Computed values

Crystal  Space group  Case  Theory  Remark  Result
single gas-phase pair of neutral As and Ag atoms  -  most stable electronic state found, E = 0 for the dissociated atoms  scalar-relativistic PBE0  not checked against measurements  interaction energy at a separation of 0.3 Å 9527.1 eV; interaction energy at a separation of 0.4 Å 4487.4 eV; interaction energy at a separation of 0.45 Å 3208.6 eV; interaction energy at a separation of 0.5 Å 2280.0 eV; interaction energy at a separation of 0.6 Å 1233.9 eV; interaction energy at a separation of 0.7 Å 727.4 eV
reaction Rh(C2H4)2Cp(g) + 1/4 CH3OH(g) → Rh(s) + 2 C2H4(g) + 5/2 C2H2(g) + 1/4 CO(g) + 1/2 H2(g)  -  -  rev-vdW-DF2  this method missed its lab check, putting depositions too far uphill  electronic energy of reaction 5.97 eV; free energy change of the reaction at 200 °C, 1 bar of each gas 2.51 eV; free energy change of the reaction at 300 °C, 1 bar of each gas 1.88 eV; free energy change of the reaction at 400 °C, 1 bar of each gas 1.25 eV
Cl/O/Mo(110) (7.2 Cl nm⁻² adsorbed after ½ ML O in threefold hollows with 2×1 order)  -  1.12 nm^2 surface supercell  rev-vdW-DF2//r2SCAN+rVV10  a rebuilt layer, which a real surface needn't reach; r2SCAN+rVV10 missed its lab check on level shifts  electronic work function 5.25 eV; work function change upon surface modification -0.08 eV
*CH$_{3}$CH(C)NCHCNCCH$_{2}$ + *O → *CH$_{3}$CH(C)NCHCNCCH + *OH on Ni(111)  -  -  optB88-vdW//rev-vdW-DF2  not checked against measurements  reaction energy for separately adsorbed reactants and products 0.07 eV
amorphous WO$_{3}$, OH coverage 4.1 nm⁻² (native WOx model)  -  MoO2Cl2 adsorbed on a full inhibitor layer of ethanol (bound by EtOH + OH* → C2H5O* + H2O; 3.4 per nm²), less one molecule per cell,, 1.46 nm² surface unit cell, gas-phase pressure of 10 Pa  transition-state theory on ωB97M-V//r2SCAN+rVV10  not checked against measurements; one patch of a glass that a learned potential made; with estimated vibrations  log₁₀ of the equilibrium fractional surface coverage of the undissociated molecule at 400 °C, reactions excluded -8.0
amorphous In-Ga oxide (In:Ga = 1:1)  -  Ga atom (bonded to 4 O; 1.69 Å from the defect) at an O vacancy (charge +2; the missing O was bonded to 1 In and 2 Ga; nearest metals Ga at 1.7 Å, Ga at 1.8 Å, In at 2.1 Å, Ga at 3.0 Å and Ga at 3.2 Å)  HSE06 on r2SCAN geometries  such values missed their lab check; a learned potential made the glass  ⁷¹Ga NMR quadrupolar coupling parameter C_Q 15.8 MHz
iridium  #225  interstitial hydrogen paired with off-centre substitutional oxygen on the iridium site, supercell, N$_{sites}$ = 108  RPBE on rescaled r2SCAN geometries  not checked against measurements; may include binding to the vacancy beside O; only an order of magnitude, with no vibrational entropy  base-10 logarithm of the mass-action constant for pair formation at 100 °C (dilute solution, concentrations per host atom) 12.2; base-10 logarithm of the mass-action constant for pair formation at 400 °C (dilute solution, concentrations per host atom) 7.0
amorphous InGaZnO$_{4}$ (a-InGaZnO$_{4}$)  -  O atom (of a hydroxyl; neighbours Ga at 2.11 Å (which has 5 O), Zn at 2.11 Å (6 O), In at 2.19 Å (5 O); H at 0.969 Å; 0.97 Å from the defect) at interstitial H (charge +1; as a hydroxyl; nearest metals Ga at 2.6 Å, In at 2.6 Å, Zn at 2.6 Å, Zn at 2.9 Å and Ga at 3.2 Å)  HSE06 on r2SCAN geometries  such values missed their lab check; a learned potential made the glass; includes a lasting rearrangement of the glass  electric quadrupole coupling constant C_Q of the O-17 nucleus -5.72 MHz; quadrupolar asymmetry parameter η$_{Q}$ 0.55
MgO  Fm-3m  Pb on Mg's site, neutral  r2SCAN  -  onsite force constant Φ$_{ii}$ of the lead atom along any direction 16.5 eV/Å²
NiSi(010) surface step PH$_{3}$(ad) → PH$_{2}$(ad) + H(ad) (Ni/Si-terminated, cell edges b < a < c)  -  -  rev-vdW-DF2  this method missed its lab check  activation energy from the adsorbed reactant 0.42 eV; transition-state level on the energy profile, with the gas-phase reactant as zero -0.60 eV
e + RuCl3Br → Br + RuCl3+ + 2e (dissociative ionization, gas phase)  -  -  r2SCAN-D4//ωB97X-D3(BJ)  not checked against measurements; a ground state's spin is unsure  minimum energy thermochemically required for the reaction at 0 K 11.41 eV
amorphous In-Ga-Zn oxide (In:Ga:Zn = 1:3:6)  -  H atom (neighbours Zn at 1.70 Å (which has 4 O), Zn at 1.70 Å (4 O); nearest O at 2.38 and 2.62 Å) at interstitial H (charge 0; as H on metal; nearest metals Zn at 1.7 Å, Zn at 1.7 Å, Zn at 2.6 Å, Zn at 3.3 Å and Ga at 3.4 Å)  r2SCAN  a learned potential made the glass; the structure isn't a minimum in HSE06; this form is never the stable one in HSE06  A$_{iso}$(¹H) 302 MHz; ¹H HFCC (smallest-magnitude principal component) 300 MHz; A$_{mid}$(¹H) (hyperfine principal value of intermediate magnitude) 302 MHz; largest-magnitude principal value of the ¹H hyperfine tensor 304 MHz
gas-phase reaction SnI4 + H2S → SnI3(SH) + HI  -  -  transition-state theory on ωB97M-V//PBE0-D3(BJ)  not checked against measurements; the barrier from the reactants' complex may be much higher  log10 k$_{eff}$ (s⁻¹) per molecule at 100 Pa co-reactant pressure and 200 °C -8.7; log10 k$_{eff}$ (s⁻¹) per molecule at 100 Pa co-reactant pressure and 300 °C -6.6; log10 k$_{eff}$ (s⁻¹) per molecule at 100 Pa co-reactant pressure and 400 °C -5.1
amorphous Si$_{3}$N$_{4}$ with 4.3 NH$_{2}$ and 4.3 NH per 100 Å² of surface  -  reaction N-H* + AlMe2(OiPr) → N-AlMe(OiPr)* + CH4 (AlMe2(OiPr) = isopropoxodimethylaluminium), 1.16 nm² surface unit cell, gas-phase pressure of 10 Pa  transition-state theory on r2SCAN+rVV10  this method missed its lab check on sticking probabilities; its edge-sharing tetrahedra may be unusually reactive; one patch of a glass that a learned potential made; the slab has a lower form; with estimated vibrations  log10 A (s⁻¹), reaction from the adsorbed state, 250 °C 13.1; lg(k/s⁻¹) for the reaction starting from the adsorbed state, 250 °C 1.0
amorphous multicomponent oxide with In, Ga and Zn cations in a mole ratio of 3:1:2  -  O atom (bonded to 1 In, 1 Ga and 1 Zn at 1.82 to 2.13 Å), quenched structure 2, no defects  LAK on r2SCAN geometries  such values missed their lab check; a learned potential made the glass  electric quadrupole coupling constant C_Q of the O-17 nucleus 4.66 MHz
BN  F-43m  interstitial O, charge +1, 1 unpaired electron, no free-carrier scattering, 1e20 defects/cm³  HSE06 (partly with r2SCAN force constants) + T-matrix and Boltzmann transport  the same calculation in r2SCAN missed its lab check on dopants that give free carriers; the defect's scattering is probably a little low; leaves out scattering by the defect's spin or reorientation; from a small supercell, whose images affect the defect strongly  ⟨τ$_{ph}$-def⁻¹⟩ at 3 THz 0.12 ns⁻¹; ⟨τ$_{ph}$-def⁻¹⟩ at 4 THz 0.41 ns⁻¹; ⟨τ$_{ph}$-def⁻¹⟩ at 6 THz 2.7 ns⁻¹; ⟨τ$_{ph}$-def⁻¹⟩ at 8 THz 14 ns⁻¹; ⟨τ$_{ph}$-def⁻¹⟩ at 12 THz 130 ns⁻¹; ⟨τ$_{ph}$-def⁻¹⟩ at 16 THz 120 ns⁻¹
single Ru atom on free-standing monolayer 1H-MoS$_{2}$ with a V_MoS3 vacancy complex (one Mo and three neighbouring S, cut from the upper face)  -  TS for passing through the sheet  r2SCAN+rVV10  -  signed height from the midplane of the layer, positive above -0.67 Å; Bader charge of Ru 0.17 e; Hirshfeld magnetic moment of Ru 0.09 Bohr magnetons; total magnetic moment 0 Bohr magnetons; nearest-neighbour Ru–S distance 2.22 Å; nearest-neighbour Ru–Mo distance 2.58 Å
rutile germanium oxide  -  N replacing O, charge 0, spin 1/2, about C2v symmetry, nucleus: Ge with 5 O at 1.86 to 1.92 Å and 1 N at 1.91 Å, 1.91 Å from the atom with the most spin, mean of 2 alike  r2SCAN on HSE06 geometries  the isotropic part lacks core polarization  a$_{iso}$(⁷³Ge) 18.7 MHz; ⁷³Ge dipolar hyperfine constant T (A∥ = a$_{iso}$ + 2T) 0.55 MHz
m-Hf$_{0.5}$Zr$_{0.5}$O$_{2}$ (space group P21/c) with substitutional Y at 6.25% and Ti at 3.12% of cation sites plus charge-compensating vacancies at 1.56% of O sites  -  zero external stress, random alloy modelled by one Zr$_{15}$Hf$_{14}$Y$_{2}$TiO$_{63}$ SQS  PBEsol  not checked against measurements  smallest of the three pseudocubic lattice parameters 5.139 Å; b$_{pc}$ (a$_{pc}$ ≤ b$_{pc}$ ≤ c$_{pc}$) 5.197 Å; length of the longest pseudocubic cell edge 5.288 Å
Zn at the Σ13 (320)[001] symmetric tilt grain boundary in fcc Cu  -  1.45 solute atoms per nm²  r2SCAN  this method missed its lab check  segregation energy at the most stable site, relative to the most stable site in bulk Cu (negative = bound) -0.18 eV
In-Zn-O in the amorphous phase (In:Zn at. ratio 5:1)  -  O atom (neighbours Zn at 1.97 Å (which has 4 O), In at 2.15 Å (5 O), In at 2.19 Å (5 O), In at 2.34 Å (6 O); 2.63 Å from the defect) at an O vacancy holding two H (charge +1; as two H on metals; the missing O was bonded to 4 In and 1 Zn; nearest metals Zn at 1.9 Å, In at 2.4 Å, In at 2.6 Å, In at 2.8 Å and In at 2.8 Å)  LAK on r2SCAN geometries  a learned potential made the glass; the structure isn't a minimum in HSE06; this form is never the stable one in HSE06  s-orbital spin population in the atom's PAW sphere 0.002 electrons; p-orbital spin population in the atom's PAW sphere 0.057 electrons
elementary step SiClF$_{2}$* → SiF$_{2}$* + Cl* on the Si-terminated (011) surface of IrSi (axes b < a < c)  -  -  harmonic transition-state theory on RPBE//rev-vdW-DF2  -  log10 of the forward rate constant in s⁻¹ at 200 °C 11.8; log10 of the forward rate constant in s⁻¹ at 300 °C 11.9; log10 of the forward rate constant in s⁻¹ at 400 °C 12.0; log₁₀(k_−1/s⁻¹), reverse step, per site with θ = 1 for each reacting adsorbate, T = 300 °C 6.6
Ru(0001)-p(2×2)-O (θ = 1/4, hcp sites)  -  F atom (bonded to C; one of 6 alike) of intact adsorbed hexafluoroacetylacetone (enol), coverage 0.99 × 10¹⁴ cm⁻²  r2SCAN on r2SCAN+rVV10 geometries  -  ground-state Bader charge of F -0.66 e; net Bader charge of the core-ionized fluorine atom, core-hole charge included 0.05 e; screening electrons gained by the adsorbate with the core hole (Bader count, which overstates charge transfer) 0.56; difference between the highest and lowest initial-state F 1s shifts of like atoms 0.41 eV
gas-phase ion-pair formation e⁻ + AlH2(SiMe3) → AlH(SiMe3)⁺ + H⁻ + e⁻  -  -  PBE0-D3(BJ)//ωB97X-D3(BJ)  not checked against measurements  minimum energy thermochemically required for the reaction at 0 K 8.76 eV